First-principles data

Compound  Symmetry  Method  σ_abs at the first C K-edge XAS peak (BSE) [Mb]
CAsOF₇  P-1  the Bethe-Salpeter equation for an X-ray absorption spectrum (on r²SCAN's bands)  9.90
SiCF₈  P-43m  the Bethe-Salpeter equation for an X-ray absorption spectrum (on r²SCAN's bands)  35.6
CO₂  Pa-3  the Bethe-Salpeter equation for an X-ray absorption spectrum (on r²SCAN's bands)  17.7